Simulation summary

ReCl6 (R-3), -3% uniaxial strain along [0001] / r2SCAN+rVV10 / magnetic moment: 0.14 μ_B/atom
Sr3ZnFe2O6 (P4/mmm) / r2SCAN+rVV10 / magnetic moment: 0.62 μ_B/atom
CaCu5-type LaCo5, +1% uniaxial deformation along [1-100], cell otherwise fixed / DFT-PBEsol / magnetic moment: 1.14 μ_B/atom [measured: unstrained LaCo5 (P6/mmm): saturation moment per atom = 1.21 μB]
CuAlCr4S8 (F-43m, No. 216) / DFT-PBE / magnetic moment: 0.86 μ_B/atom
MnFe2Co (C2/m), -1.2% uniaxial strain along [100] / DFT (LDA) / magnetic moment: 2.15 μ_B/atom
NiO, atomically thin sheet, using the SnO cell parameters / DFT-PBE / magnetic moment: 0.31 μ_B/atom
Sr4TiV3O12 (C2/m, No. 12) / DFT-r2SCAN / magnetic moment: 0.15 μ_B/atom
Fe3Ni5 (Pmm2), +1% biaxial strain in the (001) plane / DFT-PBEsol / magnetic moment: 1.41 μ_B/atom
KBiRu2O6 (Imm2), -1.5% uniaxial strain along [001] / DFT-r2SCAN / magnetic moment: 0.40 μ_B/atom
V4Ni4SnSi3 (P-43m) / DFT (LDA) / magnetic moment: 0.29 μ_B/atom
Ba2RuNbO6 (P4/mmm, No. 123), (001)-plane biaxial strain: +3% / RPBE / magnetic moment: 0.14 μ_B/atom
VAsCl (Amm2, No. 38), (100)-plane biaxial strain: -4.5% / r2SCAN+rVV10 / magnetic moment: 0.05 μ_B/atom
Mn6RuPdN2 (P4/mmm), -0.75% biaxial strain in the (001) plane / DFT-PBE (remark: doubtful) / magnetic moment: 1.17 μ_B/atom
RbFeF3 (Pm-3m) / MS2 (remark: not the ground state) / magnetic moment: 0.00 μ_B/atom [measured: RbFeF3 (phase not stated): saturation moment per atom = 0.103 μB (1.46 K, weak spontaneous moment)]
spinel LiV2O4, relaxed from Fd-3m / vdW-DF / magnetic moment: 0.42 μ_B/atom
La11MnNi3Ge6 (Cm, No. 8) / DFT-PBE / magnetic moment: 0.16 μ_B/atom